Calculated properties

With DFT-PBEsol, we obtain for CuSn4 (Ccce) (-1% uniaxial strain along [010]) a length of lattice vector a of 6.303 Å, a b lattice parameter of 11.70 Å, a unit-cell edge length c of 6.299 Å, a mass per unit volume of 7.698 g/cm³, an average nearest-neighbor distance of 2.751 Å and a shortest Cu–neighbor distance in the first coordination shell of 2.751 Å. Calculations on HgZn2S3 (No. 44) with DFT-PBEsol yield a length of lattice vector a of 3.878 Å, a b lattice parameter of 11.70 Å, a unit-cell edge length c of 5.556 Å, a mass per unit volume of 5.634 g/cm³ and an average nearest-neighbor distance of 2.352 Å. With PET-MAD-S 1.6 (machine-learned potential), we obtain for Ga3AlSb4 (No. 25) a volume per atom of 29 Å³ per atom. Calculations on Hf3CuAl3Si2 (No. 189) with DFT (r2SCAN) yield a volume per atom of 16 Å³ per atom.